Computed values

Formula	Case	Theory	Remark	Result
an extra F atom in amorphous Ir45Ta55	in one cell, at the most stable site, with nearby atoms Ta 2.08, Ta 2.13, Ta 2.17 Å away	r²SCAN	a most stable site has a host atom moved to another place, and a lower one may have been missed; a learned potential made the glass	lowest of the three normal-mode frequencies of fluorine in a rigid host 324 1/cm; intermediate of the three vibrational eigenfrequencies of the F atom in a static host 368 1/cm; highest of the three F vibrational frequencies with host atoms fixed 440 1/cm
F penetration TS at CoSi(100) (Co/Si-terminated)	adsorbed fluorine at 5.1 atoms per nm² (4 per cell), only the most loosely bound atom going subsurface, between its most favorable sites on the surface and at most 2.15 Å below it	rev-vdW-DF2	the saddle leads to a state with another adatom moved	F vib. freq. (fixed host, lower of 2 modes ⊥ to path) 304 1/cm; higher frequency of the two F modes orthogonal to the reaction coordinate in a rigid host 406 1/cm
subsurface interstitial F under the Al-terminated RuAl(100) surface	the most weakly bound atom of an adsorbed layer of 5.6 F atoms/nm² (4 per cell), with the others left on the surface, most stable site up to 2.15 Å deep	rev-vdW-DF2	metastable, as a structure with another adatom moved lies lower	lowest of the three F normal-mode frequencies in a rigid host 205 1/cm; F vib. freq. (fixed host, 2nd highest of 3 modes) 367 1/cm; highest of the three vibrational frequencies of F (host atoms fixed) 372 1/cm
the transition state for diffusion of F into the Al-terminated Al3Ti(110) surface	the most weakly bound atom of an adsorbed layer of 5.7 F atoms/nm² (4 per cell), with the others left on the surface, between its most stable site up to 2.15 Å deep and that 2.15 to 5 Å deep	rev-vdW-DF2	-	F vib. freq. (fixed host, lower of 2 modes ⊥ to path) 196 1/cm; higher frequency of the two F modes orthogonal to the reaction coordinate in a rigid host 511 1/cm
saddle point for F migration into the Al-terminated (100) surface of NiAl	Γ_F = 10.6 nm⁻² (7 atoms per cell), only the most weakly bound adatom displaced, between the most stable site 0–2.15 Å deep and the most stable site 2.15–4.3 Å deep	rev-vdW-DF2	run without spin, though it may be magnetic	F vib. freq. (fixed host, lower of 2 modes ⊥ to path) 316 1/cm; higher frequency of the two F modes orthogonal to the reaction coordinate in a rigid host 392 1/cm